Simulation summary

When 4-atom Ru cluster on the W(110) surface (most stable horizontal arrangement) is calculated with r²SCAN+rVV10, the minimum Ru-Ru interatomic distance in the cluster is 2.86 Å, the shortest distance to a surface W atom is 2.39 Å, the total Bader charge of the cluster is -2.30 e, the net spin magnetization of the cluster by Hirshfeld partitioning is 0.0 μ_B and the cluster–substrate binding energy excluding the relaxation of the detached cluster (positive = bound) is 22.34 eV. When a 6-atom Ru cluster on Ti(0001) (lowest heaped or upright form) is calculated with DFT-PBEsol (remark: the program warned about an electronic state; the slab's magnetism may be an artefact), the minimum Ru-Ru interatomic distance in the cluster is 2.35 Å, the shortest distance to a surface Ti atom is 2.29 Å, the net spin magnetization of the cluster by Hirshfeld partitioning is 3.5 μ_B and the cluster–substrate binding energy excluding the relaxation of the detached cluster (positive = bound) is 14.52 eV. We ran r²SCAN+rVV10 on a 2-atom Ru cluster on Ru(0001), with a quarter layer of O in hcp hollows (2×2) (lowest-energy configuration found, surface reaction allowed) (remark: it reacts with the surface, and a lower structure may well be missing; the slab's magnetism may be an artefact) and found that its minimum Ru-Ru interatomic distance in the cluster is 2.44 Å, its shortest distance to a surface O atom is 1.90 Å, its total Bader charge of the cluster is 0.86 e, its net spin magnetization of the cluster by Hirshfeld partitioning is 1.0 μ_B and its cluster–substrate binding energy excluding the relaxation of the detached cluster (positive = bound) is 7.71 eV. When the RuAl(110)-supported Ru_2 cluster (bare support) (most stable horizontal arrangement) is calculated with DFT-PBEsol, the minimum Ru-Ru interatomic distance in the cluster is 2.50 Å, the shortest distance to a surface Al atom is 2.37 Å, the total Bader charge of the cluster is -0.79 e, the net spin magnetization of the cluster by Hirshfeld partitioning is 0.0 μ_B and the cluster–substrate binding energy excluding the relaxation of the detached cluster (positive = bound) is 9.12 eV. We ran DFT-PBEsol on a 3-atom Ru cluster on bare β-Mo2N(001) (lowest in energy among the heaped or upright isomers) (remark: the heaped form may be barely stable, or a saddle) and found that its minimum Ru-Ru interatomic distance in the cluster is 2.29 Å, its shortest distance to a surface N atom is 1.98 Å, its total Bader charge of the cluster is -0.59 e, its net spin magnetization of the cluster by Hirshfeld partitioning is 1.5 μ_B and its cluster–substrate binding energy excluding the relaxation of the detached cluster (positive = bound) is 8.36 eV. We ran r²SCAN+rVV10 on a 6-atom Ru cluster on bare ZrN(100) (lowest heaped or upright form) and found that its minimum Ru-Ru interatomic distance in the cluster is 2.47 Å, its shortest distance to a surface N atom is 2.01 Å, its total Bader charge of the cluster is -2.19 e, its net spin magnetization of the cluster by Hirshfeld partitioning is 3.8 μ_B and its cluster–substrate binding energy excluding the relaxation of the detached cluster (positive = bound) is 16.26 eV. We ran r²SCAN+rVV10 on a 3-atom Ru cluster on bare TiN(100) (lowest flat-lying form) and found that its minimum Ru-Ru interatomic distance in the cluster is 2.53 Å, its shortest distance to a surface N atom is 1.89 Å, its total Bader charge of the cluster is -1.02 e, its net spin magnetization of the cluster by Hirshfeld partitioning is 0.0 μ_B and its cluster–substrate binding energy excluding the relaxation of the detached cluster (positive = bound) is 9.13 eV. When an adsorbed ruthenium cluster of 3 atoms on graphene (lowest in energy among the heaped or upright isomers) is calculated with r²SCAN+rVV10, the minimum Ru-Ru interatomic distance in the cluster is 2.24 Å, the shortest distance to a surface C atom is 2.07 Å, the total Bader charge of the cluster is 0.64 e, the net spin magnetization of the cluster by Hirshfeld partitioning is 2.0 μ_B and the cluster–substrate binding energy excluding the relaxation of the detached cluster (positive = bound) is 2.51 eV. When Ru_6/ML-MoS2 (ML = monolayer) (lowest in energy among the heaped or upright isomers) is calculated with r²SCAN+rVV10 (remark: its magnetic state differs between methods), the minimum Ru-Ru interatomic distance in the cluster is 2.47 Å, the shortest distance to a surface S atom is 2.19 Å, the total Bader charge of the cluster is 0.96 e, the net spin magnetization of the cluster by Hirshfeld partitioning is 9.3 μ_B and the cluster–substrate binding energy excluding the relaxation of the detached cluster (positive = bound) is 6.65 eV. When the m-ZrO2(-111)-supported Ru_5 cluster (bare support) (most stable horizontal arrangement) is calculated with r²SCAN+rVV10, the minimum Ru-Ru interatomic distance in the cluster is 2.25 Å, the shortest distance to a surface O atom is 2.01 Å, the total Bader charge of the cluster is 0.40 e, the net spin magnetization of the cluster by Hirshfeld partitioning is 3.9 μ_B and the cluster–substrate binding energy excluding the relaxation of the detached cluster (positive = bound) is 7.56 eV. When a 1T-HfS2-monolayer-supported Ru3 cluster (lowest in energy among the heaped or upright isomers) is calculated with r²SCAN+rVV10 (remark: the heaped form may be barely stable, or a saddle), the minimum Ru-Ru interatomic distance in the cluster is 2.11 Å, the shortest distance to a surface S atom is 2.31 Å, the total Bader charge of the cluster is 0.34 e, the net spin magnetization of the cluster by Hirshfeld partitioning is 0.1 μ_B and the cluster–substrate binding energy excluding the relaxation of the detached cluster (positive = bound) is 4.06 eV.